BAl3N2P2 (P3m1); DFT-PBEsol; E$_{form}$ -0.31 eV atom⁻¹
PdCuSb2 (P-3m1); DFT-PBEsol; density of electronic states g(E) within roughly 0.2 eV on either side of the Fermi level 0.420 states/eV per atom; polarization-averaged intraband plasma energy 6.647 eV; in-plane Drude plasma frequency 6.964 eV; intraband plasma energy for polarisation parallel to the c axis 5.964 eV; directionally averaged resistivity–mean free path product 10.71 10⁻¹⁶ Ω m²; basal-plane resistivity scaling figure of merit (ρ$_{0λ}$) 9.894 10⁻¹⁶ Ω m²